DFT results

Task: estimate the r2SCAN shifted to the HSE06 gap result for GeO (germanium monoxide) [P2_12_12_1, No. 19].
Answer: static refractive index n(0) 2.47, ε_inf 6.08, refractive index n (λ = 589 nm) 2.67, birefringence in the long-wavelength limit 0.307, birefringence at a wavelength of 589 nm 0.420 and E_onset (direct absorption, α = 1/μm) 1.66 eV
Experimentally, GeO (amorphous) has a refractive index of 1.78.

Q: What does r2SCAN give for IrRh5Sc2 [Pbam, No. 55]?
A: The Im ε_inter at ħω = 0.5 eV is 44, the Im ε_inter at ħω = 0.75 eV is 49, the Im ε_inter at ħω = 1 eV is 77, the Im ε_inter at ħω = 1.25 eV is 75, the Im ε_inter at ħω = 1.5 eV is 61 and the Im ε_inter at ħω = 2 eV is 22.

Task: estimate the r2SCAN+rVV10 result for Al2EuSe4 [Cccm, No. 66].
Answer: net magnetization 1.00 μ_B/atom

Task: estimate the r2SCAN shifted to the HSE06 gap result for PIO4 [C2/c, No. 15].
Answer: refractive index at 589 nm for light polarized along b 1.70, n(589 nm) at 43° from c 2.12 and refractive index at 589 nm in a direction 41° from the a axis 2.18